First-principles data

| crystal | symmetry | method | highest phonon frequency [cm-1] | highest longitudinal phonon frequency at gamma [cm-1] | mean phonon frequency [cm-1] | Debye temperature of the mean phonon frequency [K] | widest phonon gap [cm-1] | zero point energy [meV/atom] |
|---|---|---|---|---|---|---|---|---|
| triclinic RuC4O4F6 | P-1 | r2SCAN+rVV10 | 1669 | 1669 | 582 | 1117 | 226 | 108.3 |